Within HSE06, Au$_{3}$Zn$_{2}$Al (Cmmm, no. 65) (2.5 GPa) is found to have a lowest optical phonon frequency at Γ (imaginary shown as negative) of 15.39 cm⁻¹.